DFT results

iridium (Fm-3m, #225), randomly distributed Mo_Ir substitutional defects, 12.0 defects per 100 lattice sites, static lattice, directionally averaged
functional: LDA + Kubo-Greenwood on PBEsol geometries
remark: spin-orbit coupling, which is left out, would probably raise it
ρ_0: 21.0 μΩ·cm
concentration-normalised residual resistivity of the defects: 1.7 μΩ cm per % of sites